First-principles data

tetragonal AgIn3As2Te2 [P-4m2] was studied in DFT-r2SCAN, where its bulk elastic modulus equals 49 GPa. The (111) surface of RbLaSe4 [P4/nbm] was studied in r2SCAN+rVV10, where its γ_surf equals 0.50 J/m2.